Computed values

formula & space group & measured & functional & calculated band gap [eV] \\
\hline
InGa3As4 & P-43m & In0.25Ga0.75As (alloy, F-43m): band gap 1.18 eV (film, strained on GaAs, optical measurement) & HSE06 hybrid DFT & 0.9 \\